## Al2AsSb in Amm2
N12-SX results
electronic density of states near the Fermi level (within about 0.4 eV): 0.280 states/eV per atom

## Nb2WMoSe8 in P-6m2, neutral F_i center, 36 atoms per supercell
rVV10 results
electronic density of states near the Fermi level (within about 0.4 eV): 0.288 states/eV per atom